Q: What does DFT-PBEsol give for a neutral O monovacancy (V$_{\mathrm{O}}$) (site 4 of 4) in Mg$_{2}$GeO$_{4}$ (Imma) (periodic cell with 28 atoms)?
A: The largest atomic shift in the host crystal is 0.166 Å.

Task: estimate the DFT-PBEsol result for TaSi$_{2}$ (tantalum silicide) (P3$_{2}$12).
Answer: near-Fermi-level density of states (DOS, window half-width ≈ 0.4 eV) 0.307 states/eV per atom

Task: estimate the DFT (LDA) result for Ga<sub>2</sub>InAlO<sub>6</sub> (R3, No. 146).
Answer: cell volume per atom 9.9 Å³ per atom

Q: What does DFT (r2SCAN) give for fcc Au?
A: The near-Fermi-level density of states (DOS, window half-width ≈ 0.2 eV) is 0.265 states/eV per atom and the mean Fermi speed is 14.37 10⁵ m/s.